First-principles data

At the r2SCAN+rVV10 with HSE06 band edges level, an oxygen self-interstitial in cubic antiperovskite K3OI (remark: further charges may be stable) shows a zero phonon line (hole capture at charge -2) of 2.07 eV.
According to r2SCAN+rVV10, KNaBiCl6 (No. 149) has a volume of 30.5 Å³ per atom.